DFT results

CuPtSb (F-43m, No. 216) / mBEEF / computed energy band gap: 0.00 eV